* Ag₂Au₂GeSb₃ [P4/mmm]: r2SCAN formation enthalpy 0.16 eV atom⁻¹
* ScCu₂Ag₃ [Imm2]: PBEsol formation enthalpy -0.12 eV atom⁻¹
* KAgRuCl₆ [P312]: HSE06 formation enthalpy -0.98 eV atom⁻¹
* LaRhGa [P-62m]: r2SCAN formation enthalpy -0.85 eV atom⁻¹
* HfTeSe₄ [P2/m]: r2SCAN+D3(BJ) formation enthalpy -0.76 eV atom⁻¹
* PtAlO₄ [Pmmm]: TPSS formation enthalpy -1.41 eV atom⁻¹
* Ag₆AsPO₆ [R3]: WC formation enthalpy -0.67 eV atom⁻¹
* Zr₂Hf₄SeS [Amm2]: HSE06 formation enthalpy -0.76 eV atom⁻¹
* CsTlTaCl₆ [P3m1]: MS2 formation enthalpy -1.47 eV atom⁻¹
* TaNbAgS4 [P3m1], sheet, 1 layer: rVV10 formation enthalpy -0.94 eV atom⁻¹
* MoGeO₂ [R-3m]: PBEsol formation enthalpy -1.32 eV atom⁻¹
* CoPt3Ni2 [Cmmm]: PET-OMat-S (machine-learned potential) formation enthalpy -0.10 eV atom⁻¹
* Sr2Pd [I4/mcm]: SCAN+rVV10 (remark: doubtful: it includes the strain energy of another functional's geometry) formation enthalpy -0.42 eV atom⁻¹
* GeSb4Se4 [P-3m1]: PBEsol (remark: doubtful: it includes the strain energy of another functional's geometry) formation enthalpy -0.18 eV atom⁻¹
* Pd₆SnTe₂ [I4mm]: PBEsol formation enthalpy -0.44 eV atom⁻¹
* FeCo₄Si₃ [Cmmm]: PET-OMat-S (machine-learned potential) formation enthalpy -0.45 eV atom⁻¹